DFT results

Calculations on C5H9Al3FN2O12P3 (P-1) with r²SCAN+rVV10 yield an elastic constant (C44) of 24.3 GPa, an elastic constant (C55) of 13.0 GPa, an elastic constant (C66) of 20.6 GPa, an elastic constant (C14) of 9.3 GPa, an elastic constant (C15) of -6.0 GPa and an elastic constant (C16) of -4.0 GPa.
Calculations on C20H22AuF6N2O6Sb (P-1) with r²SCAN+rVV10 yield an electron density of states mass of 4.2 m_e, an effective density of conduction states at 300 K of 2.2e+20 per cm³, a distance to the next conduction band of 0.36 eV, a hole mass of 4.5 m_e, a hole density of states mass of 7.2 m_e and an effective density of valence states at 300 K of 4.8e+20 per cm³.
With r²SCAN+rVV10, we obtain for HgAsBr (P21/m, No. 11) a hole mass (at 6° from c) of 0.32 m_e, a hole mass (at 6° from the normal to the bc plane) of 0.97 m_e and a hole mass (along b) of 2.5 m_e.
With HSE06, we obtain for TlCs2Br3 (C2/m, No. 12) a calculated band gap of 4.57 eV.
Calculations on Au6Cu5 (Immm, No. 71) with r²SCAN yield a states at Fermi level with spin-orbit coupling of 0.30 per eV per atom.
With r²SCAN, we obtain for α-elemental magnesium a shear modulus of 22.3 GPa, a Young's modulus of 56.3 GPa, a Poisson ratio of 0.26, a density of 1.79 g/cm³, a hydrostatic bulk modulus of 39.8 GPa and a universal anisotropy index of 0.08. Measurements on it find a shear modulus of 17.7 GPa (hexagonal), a Young's modulus of 44.7 GPa (hexagonal, 298 K), a Poisson's ratio of 0.291, a density of 1.74 g/cm³ (hex) and a bulk modulus of 35.7 GPa.
Calculations on CuLa2AsS5 (Cmc21, No. 36) with r²SCAN yield an electron mass (along a) of 0.68 m_e, an electron mass (along c) of 0.76 m_e and an electron mass (along b) of 1.6 m_e.
Calculations on SnGa2Au2 (P63/mmc, No. 194) with r²SCAN yield a mean Bader charge (Au) of -0.96 e, a mean Bader charge (Ga) of 0.60 e and a mean Bader charge (Sn) of 0.71 e.
Calculations on Gd2HgO4 (C2/m) with r²SCAN yield a hole mass (at 8° from a) of 3.7 m_e, a hole mass (along b) of 5.7 m_e and a hole mass (at 8° from the normal to the ab plane) of 11 m_e.
With r²SCAN, we obtain for Heusler Co2FeSn (Fm-3m) a plasma frequency of 6.04 eV, a rms Fermi velocity of 11.3 ×10⁵ m/s, a resistivity times mean free path of 15.3 ×10⁻¹⁶ Ω m² and a spin polarisation of current of 100 %.
With r²SCAN+rVV10, we obtain for Tl2RbAsBr6 (R-3, No. 148) an electron density of states mass of 2.7 m_e, an effective density of conduction states at 300 K of 1.1e+20 per cm³, a distance to the next conduction band of 0.08 eV, a hole mass of 3.7 m_e, a hole density of states mass of 5.0 m_e and an effective density of valence states at 300 K of 2.8e+20 per cm³.
Calculations on LaSc3Al4 (Pmma) with r²SCAN yield an interband ε2 (3 eV) of 15 and an interband ε2 (5 eV) of 6.4.
With r²SCAN, we obtain for Ga2Ni9As (P4/mmm, No. 123) a nearest neighbours (Ni–Ga) of 2.49 Å, a nearest neighbours (Ni–As) of 2.50 Å and a nearest neighbours (Ni–Ni) of 2.50 Å.
Calculations on HfTiRh4Zn2 (P4/mmm) with r²SCAN yield an absorption of a small sphere in water (400 to 700 nm) of 12 μm²/μm³ and an absorption of a small sphere in water (700 to 1350 nm) of 4.5 μm²/μm³.
Calculations on Ce2AgO2Se2 (P-4m2) with HSE06 yield a calculated gap of one spin of 2.31 eV.
With r²SCAN, we obtain for PtIrNi6 (P4/mmm, No. 123) a states at the Fermi level per eV per atom of its element (Ni 3d) of 1.33, a states at the Fermi level per eV per atom of its element (Ir 5d) of 0.96 and a states at the Fermi level per eV per atom of its element (Pt 5d) of 0.69.
Calculations on Y2MgGa9 (P4/mmm) with r²SCAN yield an interband ε2 (3 eV) of 13 and an interband ε2 (5 eV) of 5.3.
With r²SCAN+rVV10, we obtain for C30H18N4O6 (P1, No. 1) a volume of 10.0 Å³/atom.
With r²SCAN+rVV10, we obtain for Na2CeNp2S6 (C2/m) an electron mass (along a) of 1.0 m_e, an electron mass (along b) of 1.1 m_e and an electron mass (normal to the ab plane) of 31 m_e.
With r²SCAN, we obtain for FeMn3Se6 (R3, No. 146) a states at the Fermi level of 0.34 per eV per atom.
Calculations on CaTlNaBr4 (Imma, No. 74) with r²SCAN+rVV10 yield an electron mass (along c) of 0.59 m_e, an electron mass (along a) of 0.72 m_e and an electron mass (along b) of 1.8 m_e.
Calculations on RhInBa3O6 (R-3c, No. 167) with r²SCAN yield a field gradient Vzz (Ba) of 11.7 ×10²¹ V/m², a field gradient's asymmetry (Ba) of 0.26, a quadrupole coupling size (Ba) of 67.0 MHz, a highest NQR line (Ba) of 33.9 MHz, a field gradient Vzz (In) of -9.36 ×10²¹ V/m² and a field gradient's asymmetry (In) of 0.00.
Calculations on C10H6Cl6HgN2 (P-4b2, No. 117) with r²SCAN+rVV10 yield a bulk over shear modulus of 4.03, a longitudinal sound speed of 2.71 km/s, a transverse sound speed of 1.17 km/s, a mean sound speed of 1.32 km/s, a Debye temperature of 160 K and a minimum lattice thermal conductivity of 0.47 W/(m K).
With r²SCAN+rVV10 shifted to the HSE06 gap, we obtain for SnTlRbBr4 (I4mm, No. 107) a refractive index at long wavelengths of 2.26, an electronic permittivity of 5.09, a refractive index at 589 nm of 2.27, a birefringence at long wavelengths of 0.223, a birefringence at 589 nm of 0.057 and an onset of direct absorption at 1 per μm of 1.51 eV.
Calculations on RbCs2F3 (Immm, No. 71) with r²SCAN yield an energy of formation of -2.85 eV/atom.
Calculations on MnLiCsCl6 (P312, No. 149) with r²SCAN with spin–orbit coupling yield a magnetic anisotropy constant of -0.023 MJ/m³, a magnetic anisotropy energy of -0.037 meV per magnetic atom and a spin magnetisation of 0.13 T.
Calculations on Ta2TiTe6 (C2/m, No. 12) with r²SCAN+rVV10 yield a states at Fermi level with spin-orbit coupling of 0.61 per eV per atom.
With r²SCAN+U, we obtain for AlFeO4 (I41md, No. 109) a states at the Fermi level per eV per atom of its element (Fe 3d) of 0.17, a states at the Fermi level per eV per atom of its element (Al 3p) of 0.004 and a states at the Fermi level per eV per atom of its element (O 2p) of 0.17.
With r²SCAN, we obtain for Sc8OSe4S3 (R-3m) a mean Bader basin volume (Sc) of 11.1 Å³, a mean Bader basin volume (O) of 15.1 Å³, a mean Bader basin volume (Se) of 28.5 Å³ and a mean Bader basin volume (S) of 24.2 Å³.
Calculations on Ga3RhY2 (P63/mmc, No. 194) with r²SCAN yield a unscreened plasma energy of free electrons of 2.31 eV, a least unscreened plasma energy over polarisations of 2.12 eV, a lowest plasmon of 14.72 eV, a sunlight absorbed by an opaque piece of 47 %, a daylight through a 10 nm film of 23 % and a width of hyperbolic range of 0.00 eV.
Calculations on PtMg3Gd3Ge2 (P-62m, No. 189) with r²SCAN yield a plasma frequency of 2.12 eV, a rms Fermi velocity of 2.91 ×10⁵ m/s, a resistivity times mean free path of 35.4 ×10⁻¹⁶ Ω m², a lowest plasma frequency of 1.68 eV, a highest plasma frequency of 2.80 eV and a resistivity times mean free path along best axis of 23.1 ×10⁻¹⁶ Ω m².
With r²SCAN with spin–orbit coupling, we obtain for ZrSn2Se4 (Pbam) a valence spin splitting of 0.00 meV, a valence spin splitting coefficient α of 0.00 eV Å, a conduction spin splitting of 0.00 meV and a conduction spin splitting coefficient α of 0.00 eV Å.